Computed values

We ran r2SCAN meta-GGA on LaPt$_{2}$Zn (space group Pmmn) and found that its electronic density of states at the Fermi level N(E$_{F}$) is 0.35 per eV per atom.
When BaGa$_{2}$ (space group Imma) is calculated with r2SCAN meta-GGA, the electronic density of states at the Fermi level N(E$_{F}$) is 0.15 per eV per atom.